Simulation summary

Within MS0, WVSiGe3 (C2, no. 5) (remark: doubtful: it includes the strain energy of another functional's geometry) is found to have a formation energy of -0.03 eV per atom.

Ag2CdSnS4 (Ama2, no. 40) was studied in SevenNet-l3i5 (machine-learned potential), where its bulk modulus equals 50 GPa.

Within HSEsol, TaCo3 (I4/mmm, no. 139) (remark: doubtful: a missing or small moment may come from starting with too little spin, or none) is found to have a density of states within about 0.2 eV of the Fermi level of 0.434 states/eV per atom.

Within PBEsol+SOC, VMn2Ge (P4/mmm, no. 123) (constrained to the VMn2Si lattice) is found to have a net magnetic moment of 0.22 μB per atom.

ordered Sr6AgAl0.5In0.5 (Cmmm, no. 65) was studied in r²SCAN, where its density of states within about 0.4 eV of the Fermi level equals 0.901 states/eV per atom.

Zn3P2O8 (P-1, no. 2) was studied in LDA (remark: doubtful: it includes the strain energy of another functional's geometry), where its formation energy equals -2.24 eV per atom. In the lab, Zn3P2O8 (phase not stated) shows a formation enthalpy of -2.306 eV/atom (298 K).

V2Ir3Zn (P4/mmm, no. 123) was studied in vdW-DF-cx (remark: doubtful: it includes the strain energy of another functional's geometry), where its formation energy equals -0.47 eV per atom.

Within optPBE-vdW, NiTa2Se6 (C2/m, no. 12) (under 2 GPa) is found to have a computed band gap of 0.00 eV.

Within r²SCAN, wadsleyite (Mg2SiO4) (under 20 GPa) is found to have a median energy of the optical transitions of 14.43 eV.

Within RPA@r2SCAN, KCu3S2 (R-3m, no. 166) is found to have a formation energy of -0.49 eV per atom.

CuIrCoSn (F-43m, no. 216) was studied in PBEsol, where its density of states within about 0.2 eV of the Fermi level equals 0.606 states/eV per atom and its mean Fermi velocity equals 3.659 10⁵ m/s.

ordered LiSn1.5Ge0.5Te3 (C2/m, no. 12) was studied in PET-OMAD-S (machine-learned potential), where its lowest optical phonon at the zone centre (negative if imaginary) equals 36.57 cm⁻¹.